CoPt4Cu7 (P2/m, #10); r2SCAN meta-GGA; mean atomic volume: 12.9 Å3/atom
PtCoNi2B4 (Pm, #6); MACE-MPA-0 (machine-learned potential); mean atomic volume: 8.7 Å3/atom
CaCu4As2 (P42/mnm, #136); r2SCAN meta-GGA; mean atomic volume: 15.5 Å3/atom
TiIrPdCu (F-43m, #216); SevenNet-l3i5 (machine-learned potential); mean atomic volume: 14.2 Å3/atom
BaPtBi3 (Pmn21, #31); SevenNet-l3i5 (machine-learned potential); mean atomic volume: 32.0 Å3/atom
AlSiO3 (P-31m, #162); HSE06 hybrid DFT; mean atomic volume: 11.2 Å3/atom
Zn8Se4Te3S (R3m, #160); Stillinger-Weber (force field); mean atomic volume: 24.6 Å3/atom
HfTiRu6C (F-43m); r2SCAN meta-GGA; mean atomic volume: 13.7 Å3/atom
Zn3CdHg2S6 (P1); r2SCAN meta-GGA; mean atomic volume: 22.4 Å3/atom
CuNi5Ag6Al4 (Fmm2, #42); MACE-MPA-0 (machine-learned potential); mean atomic volume: 14.4 Å3/atom
Ag2Ga (P2/m, #10); r2SCAN meta-GGA; mean atomic volume: 16.9 Å3/atom
La4SbSeS2 (Pmmm, #47); DFT (PBEsol); mean atomic volume: 27.6 Å3/atom
Pd7InSb2As2 (C2/m, #12); r2SCAN meta-GGA; mean atomic volume: 19.4 Å3/atom
Cs2NiCl5 (I4mm, #107); r²SCAN50; mean atomic volume: 33.2 Å3/atom
TaPtZn2 (P4mm, #99); r2SCAN meta-GGA; mean atomic volume: 15.0 Å3/atom
YScTa2Ir4Sb4 (Pm, #6); DFT (PBEsol); mean atomic volume: 20.5 Å3/atom